{"compound": "CoCrS2Br2", "space_group": "P21/m", "system": "sheet, 2 layers", "method": "HSE03", "ionisation energy [eV]": 6.71}
{"compound": "Ca3Al2O6 (tricalcium aluminate)", "space_group": "I4/mmm", "system": "(101) face, 3.6-Å-thick slab", "method": "DFT (r2SCAN)", "ionisation energy [eV]": 5.72}
{"compound": "Pb4CdS5", "space_group": "Immm", "system": "(010) face, 11.7-Å-thick slab", "method": "vdW-DF3-opt1", "ionisation energy [eV]": 4.56}
{"compound": "α-magnesium dichloride", "space_group": "R-3m", "system": "nanosheet, N = 2 layers", "method": "r2SCAN+D3(BJ)", "ionisation energy [eV]": 8.57}